{"formula": "the aqueous cleavage of the Si-N bond of Si(NH2)2F-NHSiH3 (a cluster model of silicon nitride) by HF", "case": "3 further explicit waters, etchant at 1 mol/L, associative path", "xc": "LC-ωPBE-D3(BJ)/SMD//B3LYP-D4", "remark": "this method missed its lab check; probably overstates the barrier, as another protonated group would leave first; another path, with a much lower barrier, may be taken instead; ωB97M-V's Si-N barriers are far below those from measured etch rates", "ΔG‡ at 25 °C (maximum rise in G from the reactants or any prior minimum) [kJ/mol]": 58.8, "lg(k/s⁻¹) per bond from Eyring theory at 25 °C and c(etchant) = 1 mol/L": 2.5}
{"formula": "HCl-induced Si–Si bond scission in the silicon model cluster Si(SiH3)2(OH)–SiH3 in the aqueous phase", "case": "explicit solvation by 3 extra waters, 1 molar etchant in preassociated form, direct channel, not via an adduct", "xc": "ωB97M-V/SMD//B3LYP-D4", "remark": "this method missed its lab check", "ΔG‡ at 25 °C (maximum rise in G from the reactants or any prior minimum) [kJ/mol]": 120.3, "log10 of the per-bond transition state theory rate in s⁻¹ at 25 °C with 1 M preformed etchant complex": -8.3}
{"formula": "the aqueous oxidation of the Si-Si bond of Si(OH)3-SiH3 (a cluster model of silicon) by HO2⁻", "case": "6 further explicit waters, etchant at 1 mol/L, multistep oxidation", "xc": "LC-ωPBE-D3(BJ)/SMD//B3LYP-D4", "remark": "this method missed its lab check", "ΔG‡ at 25 °C (maximum rise in G from the reactants or any prior minimum) [kJ/mol]": 62.1, "lg(k/s⁻¹) per bond from Eyring theory at 25 °C and c(etchant) = 1 mol/L": 1.9}
{"formula": "HF-aided aqueous reaction of water with the SiO2 model cluster Si(OSiH3)2F-OSiH3 that breaks the Si–O bond", "case": "plus 3 explicit H2O, etchant conc. 1 M, proceeding associatively on a path other than the lowest found", "xc": "LC-ωPBE-D3(BJ)/SMD//B3LYP-D4", "remark": "this method missed its lab check", "ΔG‡ at 25 °C (maximum rise in G from the reactants or any prior minimum) [kJ/mol]": 68.0}
{"formula": "Si–N bond cleavage in the silicon nitride cluster model Si(NHSiH3)2F-NHSiH3 by F⁻ with NH4⁺ in aqueous solution", "case": "3 additional explicit water molecules, 1 M preassociated etchant, associative pathway", "xc": "r²SCAN-D4/SMD//B3LYP-D4", "remark": "this method missed its lab check; ωB97M-V's Si-N barriers are far below those from measured etch rates", "ΔG‡ at 25 °C (maximum rise in G from the reactants or any prior minimum) [kJ/mol]": 38.9, "log10 of the per-bond transition state theory rate in s⁻¹ at 25 °C with 1 M preformed etchant complex": 6.0}
{"formula": "NH3-aided aqueous reaction of water with the SiO2 model cluster SiF3-OSiH3 that breaks the Si–O bond", "case": "plus 3 explicit H2O, etchant conc. 1 M, proceeding associatively on a path other than the lowest found", "xc": "LC-ωPBE-D3(BJ)/SMD//B3LYP-D4", "remark": "this method missed its lab check", "ΔG‡ at 25 °C (maximum rise in G from the reactants or any prior minimum) [kJ/mol]": 53.2}
{"formula": "Si-C cleavage by HF(aq) in Si(CH2SiH3)(OH)2-CH2SiH3 (cluster model for SiC or SiCO)", "case": "with 3 extra explicit water molecules and 1 M etchant, via a direct route with no adduct, other than the lowest route identified", "xc": "ωB97M-V/SMD//B3LYP-D4", "remark": "this method missed its lab check; rough, as a constrained structure stands in for a saddle", "ΔG‡ at 25 °C (maximum rise in G from the reactants or any prior minimum) [kJ/mol]": 165.9}
{"formula": "aqueous cleavage of the Si-Si bond of SiH(OH)-SiH2 in the ring SiH(OH)(SiH2)3 (a cluster model of amorphous silicon) by OH⁻", "case": "3 additional explicit water molecules, 1 M etchant, associative mechanism", "xc": "r²SCAN-D4/SMD//B3LYP-D4", "remark": "this method missed its lab check", "ΔG‡ at 25 °C (maximum rise in G from the reactants or any prior minimum) [kJ/mol]": 52.6, "lg(k/s⁻¹) per bond from Eyring theory at 25 °C and c(etchant) = 1 mol/L": 3.6}
{"formula": "the aqueous cleavage of the Si-C bond of Si(OH)3-CH2SiH3 (a cluster model of SiC or SiCO) by water", "case": "2 further explicit waters, in pure water, a second alternative to the lowest path found, dissociative path", "xc": "DLPNO-CCSD(T)/CBS//B3LYP-D4 plus ωB97M-V/SMD solvation", "remark": "this method missed its lab check", "ΔG‡ at 25 °C (maximum rise in G from the reactants or any prior minimum) [kJ/mol]": 222.2}
{"formula": "aqueous-phase peracetic acid oxidation of the Ge-Si bond in a GeH(GeH3)(SiH3)-SiH3 cluster representing SiGe", "case": "3 additional explicit water molecules, 1 M etchant, single-step oxidation", "xc": "ωB97M-V/SMD//B3LYP-D4", "remark": "this method missed its lab check; ωB97M-V's barriers for Ge and SiGe are far above those from measured etch rates", "ΔG‡ at 25 °C (maximum rise in G from the reactants or any prior minimum) [kJ/mol]": 110.2, "lg(k/s⁻¹) per bond from Eyring theory at 25 °C and c(etchant) = 1 mol/L": -6.5, "log10 k_Eyring (second order, per bond, k in L mol⁻¹ s⁻¹, dilute limit, 25 °C)": -6.5}
{"formula": "aqueous-phase Si-H cleavage reaction between HF and the Si(SiH3)(OH)2-H cluster representing silicon", "case": "3 additional explicit water molecules, 1 M etchant, associative mechanism", "xc": "ωB97M-V/SMD//B3LYP-D4", "remark": "this method missed its lab check", "ΔG‡ at 25 °C (maximum rise in G from the reactants or any prior minimum) [kJ/mol]": 64.4, "lg(k/s⁻¹) per bond from Eyring theory at 25 °C and c(etchant) = 1 mol/L": 1.5, "log10 k_Eyring (second order, per bond, k in L mol⁻¹ s⁻¹, dilute limit, 25 °C)": 1.5}
{"formula": "B–O bond cleavage in B(OH)F-OSi(OH)3 (a borosilicate glass cluster model) by HF in aqueous solution", "case": "3 additional explicit water molecules, 1 M etchant, associative mechanism", "xc": "r²SCAN-D4/SMD//B3LYP-D4", "remark": "this method missed its lab check", "ΔG‡ at 25 °C (maximum rise in G from the reactants or any prior on- or off-path minimum) [kJ/mol]": 46.7, "lg(k/s⁻¹) per bond from Eyring theory at 25 °C and c(etchant) = 1 mol/L": 4.6}